Calculated properties

Stillinger-Weber (force field) gives Cd4ZnHgS3Te3 (space group Cm, monoclinic) a bulk modulus B0 of 53 GPa.

LDA+U gives the (100) surface of CaZrV2O8 (space group I-4m2) (3.5 Å film) (remark: doubtful: it includes the strain energy of another functional's geometry) a surface energy per unit area of 0.85 J/m^2.

DFT (r2SCAN) gives Hf3Zn2 (space group P4/mmm) a volume of 18.6 Å^3/atom.

DFT (PBEsol) predicts that Ag3I2ClBr6 (space group C2/m, monoclinic) (remark: doubtful: the gap is so narrow that the bands may be inverted) has a conduction-band effective mass of 0.23 m0.

DFT-LDA predicts that Y3RuGa3Ge2 (space group P-62m) (remark: doubtful: it includes the strain energy of another functional's geometry) has a formation energy from the elements of -0.79 eV per atom.

HSE12 predicts that a N_O center (next to 2 Ir) in Ca2Ir2O7 (space group I4_1/amd, tetragonal) (substituted fraction x = 1/28) has a density of states within about 0.4 eV of the Fermi energy of 0.136 states/eV per atom.

vdW-DF3-opt1 gives the (001) surface of Sc2NiAl4Ge2 (space group I4/mmm) (9.3 Å film) (remark: doubtful: it includes the strain energy of another functional's geometry) a surface energy per unit area of 1.22 J/m^2.

DFT (PBEsol) gives a Ga_Ta (q = 0) center (3-fold site) in Ta5GaB2 (space group Fmmm, orthorhombic) (simulation box of 32 atoms) a density of states within about 0.4 eV of the Fermi energy of 0.479 states/eV per atom.

MVS gives the AuCu3-type UIr3(111) surface (9.2 Å thin film) an electron work function of 4.09 eV.

DFT (PBEsol) predicts that CeTeCl (space group P4/nmm) has a volume of 26.2 Å^3/atom.

DFT (PBEsol) predicts that the CsRbZn2P2(11-20) surface (space group P-3m1, trigonal) (10.2 Å thin film) has a calculated bandgap energy of 1.20 eV.

v2-sregTM predicts that Ca4Ga2Al (space group R-3m, rhombohedral) has a density of states within about 0.2 eV of the Fermi energy of 0.534 states/eV per atom.

hybrid DFT (HSE06) gives the (110) surface of YScInAl (space group F-43m) (10.0 Å film) (remark: doubtful: it includes the strain energy of another functional's geometry) a surface energy per unit area of 1.03 J/m^2.

r²SCAN+D3(BJ)-ATM predicts that the TiAu3Zn2(110) surface (space group P4/mmm, tetragonal) (4.3 Å thin film) has a surface energy per unit area of 1.27 J/m^2.

DFT (PBEsol) predicts that a neutral Rh vacancy in ScRhNi2B (space group P4/mmm) (30-atom cell, from the pure elements) has a formation energy of -0.12 eV.

DFT (r2SCAN) predicts that the (010) surface of Sr2HfBiO6 (space group P21/c) (6.0 Å film) (remark: doubtful: a missing or small moment may come from starting with too little spin, or none) has an electron work function of 5.05 eV.

DFT (PBEsol) gives Ti3Ir2In3 (space group P-62m) a bulk modulus B0 of 153 GPa.

TASK gives the β-PtO2(001) surface (space group Pnnm, orthorhombic) (4.7 Å thin film) an electron work function of 5.16 eV.

DFT (r2SCAN) gives CuAl2O4 (space group Fd-3m) a density of states within about 0.4 eV of the Fermi energy of 0.425 states/eV per atom, a degree of spin polarisation around EF of -96.51 % and a highest spin moment of any atom of 0.666 μB.

hybrid DFT (HSE06) gives a (110) film of NbCu2 (about 10 Å thick ({100} on the underlying cubic axes), with Ru for the outermost Cu) a calculated bandgap energy of 0.00 eV.

DFT (r2SCAN) gives Sn substituting for Ge in Mn3GeC (space group Pm-3m) (1 in 7) (remark: doubtful) a substitutional energy of 0.14 eV.

DFT (r2SCAN) predicts that the PdCrO4(110) surface (space group I4_1md, tetragonal) (4.5 Å thin film) has an electron affinity of 6.13 eV.

DFT-LDA predicts that ScPd2Zn3 (space group P6/mmm, hexagonal) has a density of states within about 0.4 eV of the Fermi energy of 0.559 states/eV per atom.

DFT (r2SCAN) gives Hf6NO (space group P-31c, trigonal) a formation energy from the elements of -1.25 eV per atom.

hybrid DFT (HSE06) gives the CaHSBr(11-20) surface (space group P6_3mc, hexagonal) (6.5 Å thin film) a slab thickness between the outermost nuclei of 4.503 angstrom and a separation of the closest pair of atoms of 1.343 angstrom.

DFT-LDA predicts that Sb substituting for Se (next to 1 As and 1 Se) in As2Se5 (space group Fdd2) (1 in 20) (remark: doubtful) has a net spin magnetization integrated over the cell of 1 μB and a highest spin moment of any atom of 0.655 μB.

DFT (PBEsol) predicts that the rock-salt SnSe(110) surface (10.5 Å thin film) has a mean NN distance of 2.860 angstrom, a slab thickness between the outermost nuclei of 8.146 angstrom and a separation of the closest pair of atoms of 2.827 angstrom.

PET-OMat-S (machine-learned potential) predicts that the GeSiC(100) surface (space group I-4m2, tetragonal) (8.3 Å thin film) has a surface energy per unit area of 1.23 J/m^2.

DFT (r2SCAN) predicts that V4AgAuS8 (space group Cm, monoclinic) has a volume of 19.1 Å^3/atom.

MACE-MPA-0 (machine-learned potential) gives the (001) surface of TaNb3O8 (space group Immm) (10.5 Å film) a surface energy per unit area of 0.99 J/m^2.

DFT (r2SCAN) predicts that a Va_O (q = 0) center (site 2 of 2) in Mg2PtGaO6 (space group R3, rhombohedral) (supercell size: 40 atoms, reference: pure elements) has a formation energy of 2.05 eV.

DFT (r2SCAN) predicts that a Cd_Ga center in MAX-phase Ti2GaN (substituted fraction x = 1/8) has a density of states within about 0.4 eV of the Fermi energy of 0.423 states/eV per atom.